DFT results

[PBE] rhombohedral Mn2NiAuBi2 in R3m: magnetic moment per atom = 1.50 μ_B/atom
[LAK] hexagonal Co2PdNi in P-6m2: magnetic moment per atom = 1.20 μ_B/atom
[PBE+U] orthorhombic Ba2Y2Ni4O11 in Cmmm: magnetic moment per atom = 0.21 μ_B/atom
[r2SCAN] NiFeTiO5 in Amm2: magnetic moment per atom = 0.00 μ_B/atom
[PBE] tetragonal MnCo7 in P4/mmm, +1% biaxial strain in the (110) plane: magnetic moment per atom = 1.93 μ_B/atom
[optB86b-vdW] Mn3RuGe4 in R3, at 4 GPa: magnetic moment per atom = 0.84 μ_B/atom
[r2SCAN] orthorhombic HfV3O8 in Immm: magnetic moment per atom = 0.25 μ_B/atom
[PW91] monoclinic ordered Co2Ge0.25Si0.75 in Pm: magnetic moment per atom = 0.19 μ_B/atom
[revPBE] MnCoNi2 in Pmmm: magnetic moment per atom = 0.00 μ_B/atom
[PBE] CsCl-type CoTi: magnetic moment per atom = 0.00 μ_B/atom
[PBE+U] monoclinic CdFe4O7 in C2/c: magnetic moment per atom = 0.00 μ_B/atom
[PBEsol] Ru2Ir5Co5 in P3m1, -2.25% biaxial strain in the (0001) plane (remark: doubtful): magnetic moment per atom = 0.59 μ_B/atom
[PBE+U] tetragonal LaMn2F8 in I-42m: magnetic moment per atom = 0.82 μ_B/atom
[PBEsol] cubic molybdenum ditelluride in Pa-3: magnetic moment per atom = 0.67 μ_B/atom
[PBE] MnRhCd2 in Fm-3m: magnetic moment per atom = 0.92 μ_B/atom
[PBEsol] tetragonal Sr3Rh2O7 in I4/mmm: magnetic moment per atom = 0.16 μ_B/atom